First-principles data

At the DFT (PBEsol) level, the (100) face of tungsten iridium oxide WIrO4 (space group Cmmm, orthorhombic) (t_film = 13.1 Å) shows a work function Φ of 5.7 eV.

According to PBE+D3(BJ), a nanosheet of vanadium platinum selenide VPt3Se8 (space group P-3m1, trigonal) (N = 2 layers) has a work function Φ of 5.2 eV.

At the DFT (PBEsol) level, the (010) face of Fe3PtPdNi intermetallic (space group Amm2, orthorhombic) (t_film = 7.4 Å) shows a work function Φ of 4.8 eV.

According to r2SCAN meta-GGA, the (010) face of RuNiGeSi (space group Pmn21, orthorhombic) (t_film = 16.5 Å) has a work function Φ of 4.5 eV.

According to DFT (PBEsol), the (0001) face of Li3Ga2 intermetallic (space group R-3m, rhombohedral) (t_film = 18.4 Å) has a work function Φ of 4.3 eV.

At the DFT (PBEsol) level, the (10-10) face of hexagonal PtPb (t_film = 11.2 Å) shows a work function Φ of 4.1 eV.

According to r2SCAN meta-GGA, the (110) face of rock-salt gadolinium monosulfide (t_film = 3.9 Å) (remark: not the ground state) has a work function Φ of 3.2 eV.

At the revPBE level, the (10-10) face of niobium chromium germanide NbCrGe (space group P-62m, hexagonal) (t_film = 17.4 Å) (remark: doubtful) shows a work function Φ of 3.9 eV.

According to DFT (PBE), the (11-20) face of CuCrSe2 (copper chromium diselenide) (space group R3m, rhombohedral) (t_film = 7.3 Å) has a work function Φ of 4.6 eV.

According to DFT (PBE), a (10-10) film of Nb2C (about 11 Å thick) has a work function Φ of 3.2 eV.

Experimentally, ZrC (Fm-3m) has a work function of 3.8 eV. According to DFT (PBEsol), the (001) face of rock-salt zirconium monocarbide (t_film = 18.7 Å) has a work function Φ of 4.1 eV.

According to DFT-LDA, the (001) face of α-zirconium monosilicide (t_film = 5.3 Å) has a work function Φ of 4.2 eV.